Simulation summary

| Crystal | Symmetry | Functional | Computed bandgap [eV] |
|---|---|---|---|
| Sc<sub>2</sub>InAlN<sub>4</sub> | P3m1, trigonal | HSE | 2.89 |